Computed values

compound; space group; functional; stiffness coefficient c11 [GPa]; stiffness coefficient c12 [GPa]; stiffness coefficient c13 [GPa]; stiffness coefficient c22 [GPa]; stiffness coefficient c23 [GPa]; stiffness coefficient c33 [GPa]
orthorhombic In6Y5Ca; Immm, No. 71; r2SCAN meta-GGA; 110; 52.4; 10.8; 69.2; 52.5; 110